Computed values

ordered NaSi0.75Ge0.25 (Pmm2) was studied in PET-OMAD-S (machine-learned potential), where its lowest optical phonon at the zone centre (negative if imaginary) equals 49.13 cm⁻¹.